MnAu5 [Pmmn, #59] | r2SCAN meta-GGA | calculated band gap 0.00 eV